{"formula": "thallium(I) nitrate-III", "sg": "Pnma", "xc": "r²SCAN", "ΔEf [eV/atom]": -0.6, "expt.": "formation enthalpy -243.93 kJ/mol (298 K)"}
{"formula": "orthorhombic Zr2RhAs", "sg": "Amm2", "xc": "r²SCAN", "ΔEf [eV/atom]": -1.0}
{"formula": "cubic CrV4Se8", "sg": "F-43m", "xc": "r²SCAN", "ΔEf [eV/atom]": -0.9}
{"formula": "orthorhombic CaBi2F11", "sg": "Ibam", "xc": "r²SCAN", "ΔEf [eV/atom]": -2.5}
{"formula": "tetragonal Fr4KBr5", "sg": "I4/m", "xc": "r²SCAN+rVV10", "ΔEf [eV/atom]": -1.9}
{"formula": "rhombohedral LaAg8Te6", "sg": "R-3", "xc": "r²SCAN+rVV10", "ΔEf [eV/atom]": -0.3}
{"formula": "tetragonal Zr2SnSb2", "sg": "P4/mbm", "xc": "r²SCAN", "ΔEf [eV/atom]": -0.6}
{"formula": "hexagonal ScMnP", "sg": "P-62m", "xc": "r²SCAN", "ΔEf [eV/atom]": -1.1}